crystal, case, functional, result
gaseous BH2(OH)⁺, "doublet, cation of: hydroxyborane", ωB97X-D3(BJ), highest Hirshfeld spin population on one lone H on the central B 0.29; Hirshfeld spin population on the hydroxo ligand 0.20
gaseous BH3(OMe2)⁺, "doublet, cation of: (dimethyl ether)trihydridoboron", ωB97X-D3(BJ), highest Hirshfeld spin population on one lone H on the central B 0.25; Hirshfeld spin population on the dimethyl ether ligand 0.11